compound; space group; theory; absorption cross section per unit volume of a small sphere in water from 400 to 700 nm [μm²/μm³]; absorption cross section per unit volume of a small sphere in water from 700 to 1350 nm [μm²/μm³]
Y2Rh2Si; No. 15; r²SCAN; 16; 5.0
InTe; Fm-3m; r²SCAN+rVV10; 10; 16